Q: What does r2SCAN+rVV10 shifted to the HSE06 gap give for RbTbIn₂I₆ (R3)?
A: The long-wavelength refractive index is 2.12, the ε_inf is 4.51, the 589 nm refractive index is 2.27, the birefringence Δn at long wavelengths is 0.052, the Δn at 589 nm is 0.079 and the Abbe's number is 9.5.

Q: What does r2SCAN+U shifted to the HSE06 gap give for Ca2ZnFeSi4O12 (C2)?
A: The long-wavelength refractive index is 1.73, the ε_inf is 3.01, the 589 nm refractive index is 1.75, the birefringence Δn at long wavelengths is 0.032, the Δn at 589 nm is 0.033 and the Abbe's number is 58.